Calculated properties

We ran v2-sregTM on ClK₂N₂ (C2/m, no. 12) (uniaxial [100] strain of +0.75%) and found that its calculated VBM–CBM gap is 0.00 eV. When NiTaTi₂ (Ama2, no. 40) is calculated with DFT-HSE06, the calculated VBM–CBM gap is 0.00 eV. When GeRu₃ (P6₃/mmc, no. 194) is calculated with DFT (LDA), the calculated VBM–CBM gap is 0.00 eV. When Sn4Se3SC4N4F4 (Pm) (-0.75% biaxial strain in the (001) plane) is calculated with evGW0@r²SCAN, the calculated VBM–CBM gap is 4.24 eV.